Computed values

| formula | case | functional | remark | d(Cl–Ge) [Å] | distance from adsorbate Cl to the bonded surface Hf atom [Å] | vertical position with respect to the top non-H surface atom prior to adsorption [Å] |
|---|---|---|---|---|---|---|
| amorphous HfO2 with 6.7 OH groups/nm² | Cl atom (bonded to Ge, and to Hf of the surface) of intact adsorbed GeCl4, coverage 0.84 per nm² | r²SCAN+rVV10 | one small patch, and a learned potential made the glass; at best metastable, as a reacted form is lower | 2.38 | 2.71 | -0.5 |